Within RPBE on r²SCAN geometries, W impurity in Mo (space group Im-3m) (remark: the same calculation in r2SCAN missed its lab check on differences between solutes) is found to have an equilibrium vacancy-mechanism diffusion activation energy Q, measured from its lowest-energy site of 4.23 eV.
W impurity in Rh (space group Fm-3m) was studied in optB86b-vdW on r²SCAN geometries (remark: the same calculation in r2SCAN missed its lab check on differences between solutes), where its equilibrium vacancy-mechanism diffusion activation energy Q, measured from its lowest-energy site equals 4.29 eV.
Within PBEsol on r²SCAN geometries, Co impurity in W (space group Im-3m) (remark: the same calculation in r2SCAN missed its lab check on differences between solutes) is found to have an equilibrium vacancy-mechanism diffusion activation energy Q, measured from its lowest-energy site of 4.85 eV.
Al impurity in Os (space group P6_3/mmc) was studied in optB86b-vdW on r²SCAN geometries (remark: the same calculation in r2SCAN missed its lab check on differences between solutes), where its equilibrium vacancy-mechanism diffusion activation energy Q, measured from its lowest-energy site equals 5.86 eV.
Within r2SCAN, dissolved W in Re (space group P63/mmc) (remark: this method missed its lab check on differences between solutes) is found to have an equilibrium vacancy-mechanism diffusion activation energy Q, measured from its lowest-energy site of 4.81 eV.
Ti impurity in Zr (space group P6_3/mmc) was studied in optB86b-vdW on r²SCAN geometries (remark: the same calculation in r2SCAN missed its lab check on differences between solutes), where its equilibrium vacancy-mechanism diffusion activation energy Q, measured from its lowest-energy site equals 2.98 eV.
Fe impurity in Ir (space group Fm-3m) was studied in PBEsol on r²SCAN geometries (remark: the same calculation in r2SCAN missed its lab check on differences between solutes), where its equilibrium vacancy-mechanism diffusion activation energy Q, measured from its lowest-energy site equals 4.46 eV.
Within r2SCAN, Cu impurity in Ru (space group P6_3/mmc) (remark: this method missed its lab check on differences between solutes) is found to have an equilibrium vacancy-mechanism diffusion activation energy Q, measured from its lowest-energy site of 4.67 eV.
Within r2SCAN, Ru impurity in Cu (space group Fm-3m) (remark: this method missed its lab check on differences between solutes) is found to have an equilibrium vacancy-mechanism diffusion activation energy Q, measured from its lowest-energy site of 2.37 eV.
Within RPBE on r²SCAN geometries, Mo impurity in Nb (space group Im-3m) (remark: the same calculation in r2SCAN missed its lab check on differences between solutes) is found to have an equilibrium vacancy-mechanism diffusion activation energy Q, measured from its lowest-energy site of 3.68 eV.
Within RPBE on r²SCAN geometries, dissolved Mo in Ta (space group Im-3m) (remark: the same calculation in r2SCAN missed its lab check on differences between solutes) is found to have an equilibrium vacancy-mechanism diffusion activation energy Q, measured from its lowest-energy site of 4.06 eV.